Simulation summary

Compound; Symmetry; Case; Functional; Share of Tl p at the top of a free layer's filled states [%]; Share of Br s at the bottom of a free layer's empty states [%]; Share of Br p at the bottom of a free layer's empty states [%]; Share of O s at the bottom of a free layer's empty states [%]; Share of O p at the bottom of a free layer's empty states [%]; Share of Tl s at the bottom of a free layer's empty states [%]
TlOBr; Pmmn, No. 59; orbitals: Br O Tl; r2SCAN+rVV10; 0.0; 1; 41; 8; 3; 45